Computed values

Calculations on argentic fluoride (AgF2) (Cmce, orthorhombic) ((010)-plane biaxial strain: +1.5%) with r2SCAN+D3(BJ) yield a maximum first-shell bond length around silver of 2.088 angstrom and an ε_⊥ (normal to the (010) plane) of -1.214 %.

With HSE06 hybrid DFT, we obtain for Sn6SSeTe4 (Cm, monoclinic) (at the lattice parameters of Pb6SSeTe4) a calculated energy gap of 0.46 eV.

Calculations on B2Al5As4Bi3 (R3m, rhombohedral) (at the lattice parameters of B2Al5As4Sb3) with r2SCAN meta-GGA yield an electronic DOS in a window of about ±0.4 eV centered on the Fermi energy of 0.112 states/eV per atom.

Calculations on Au3PdIn2 (P3m1) with r2SCAN meta-GGA yield an electronic DOS in a window of about ±0.2 eV centered on the Fermi energy of 0.297 states/eV per atom.

Calculations on Tl3Ag5 (C2/m, monoclinic) with SG4 (remark: doubtful: it includes the strain energy of another functional's geometry) yield a ΔE_f of 0.11 eV/atom.

Calculations on Ag6Ni5Mn (Immm, orthorhombic) with vdW-DF-cx yield a magnetic moment of 0.45 μB/atom.

With RPA@r2SCAN, we obtain for LiBSe2 (I-42d) a ΔE_f of -0.71 eV/atom.

Calculations on Ag3Pt (P63/mmc, hexagonal) (initial space group Cmcm) with DFT (PBEsol) yield an electronic DOS in a window of about ±0.2 eV centered on the Fermi energy of 0.297 states/eV per atom, a Voigt–Reuss–Hill shear modulus of 31.60 GPa, an E_VRH of 87.67 GPa, a ΔE (vs. I4/mmm phase) of 163.4 meV atom⁻¹, a Poisson's ratio ν_H in the Hill approximation of 0.387 and a v_L (polycrystal) of 3.759 km s⁻¹.

Calculations on FeTaScGe2 (C2/m, monoclinic) with MACE-MPA-0 (machine-learned potential) yield a lowest optical phonon frequency at Γ (imaginary shown as negative) of 43.62 1/cm.

With N12, we obtain for AlOsNbMg (F-43m, cubic) a bulk modulus of 176 GPa.

Calculations on SrTe3 (P-421m, tetragonal) (P = 1 GPa) with r2SCANh yield a calculated E_g^dir of 1.555 eV.

With HSE06 hybrid DFT, we obtain for CsPdC2N2Br (I4/mmm) (at 4 GPa) a calculated E_g^dir of 2.294 eV.

With r2SCAN meta-GGA, we obtain for Fe3Ir (P63/mmc) a calculated energy gap of 0.00 eV.

Calculations on PtLaSbO6 (P312, trigonal) with SevenNet-l3i5 (machine-learned potential) yield a Voigt–Reuss–Hill shear modulus of 43.71 GPa, an E_VRH of 118.3 GPa, an elastic stiffness coefficient c11 of 210.8 GPa, an elastic stiffness coefficient c12 of 126.3 GPa, an elastic stiffness coefficient c13 of 100.5 GPa and an elastic stiffness coefficient c33 of 160.1 GPa.

Calculations on K2TeO2F4 (I4/m, tetragonal) with r2SCAN meta-GGA yield a ρ of 3.420 g cm⁻³, an average nearest-neighbor distance of 2.090 angstrom, a lattice parameter a of 5.658 angstrom, a unit cell dimension c of 9.518 angstrom and an average distance from the K site to its 8 nearest neighbors of 2.848 angstrom.

Calculations on Ti4B2SnPb (P2/m, monoclinic) with DFT (PBEsol) yield a lowest optical phonon frequency at Γ (imaginary shown as negative) of 71.45 1/cm.

With HSE06 hybrid DFT, we obtain for CdSrNa2Sb2 (P-4m2, tetragonal) a calculated energy gap of 0.92 eV.

Calculations on Mg2Na2AsP (P-4m2, tetragonal) (at the lattice parameters of Na2Cd2AsP) with HSE06 hybrid DFT yield a calculated energy gap of 1.86 eV.

With HSEsol, we obtain for Cu2CdGeS3Se (Cm) a calculated E_g^dir of 1.488 eV and a harmonic mean of the directional hole effective masses of 0.353 m_e.

Calculations on ordered Hf0.5Zr0.5Ga (C2, monoclinic) ((100)-plane biaxial strain: -4.5%) with DFT (PBEsol) yield an average volume per atom of 17.3 Å^3/atom.

Calculations on Ag4SiGeSe2Te4 (Cm, monoclinic) with HSE06 hybrid DFT yield a calculated energy gap of 0.71 eV.

Calculations on ReMoNb2Se8 (P3m1, trigonal) ((0001)-plane biaxial strain: -1%) with rev-vdW-DF2 yield a calculated energy gap of 0.00 eV.

With MACE-MPA-0 (machine-learned potential), we obtain for RuTa5 (C2/m, monoclinic) ((001)-plane biaxial strain: -1%) an average volume per atom of 17.2 Å^3/atom.

With r2SCAN meta-GGA, we obtain for Cs4Pb4I3Cl9 (Pm) (+3% biaxial strain in the (100) plane) an average electron effective mass of 0.87 m_e.